First-principles data

- cubic Si (110) with a C-type Tm2O3 (110) overlayer: r²SCAN+rVV10 work of separation 2.08 J/m², shortest distance across 1.71 Å, interface dipole -3.23 eV
- cubic CuBr (110) with a fcc Pt (110) overlayer: r²SCAN+rVV10 (remark: this method failed a lab check: work of separation) work of separation 1.53 J/m²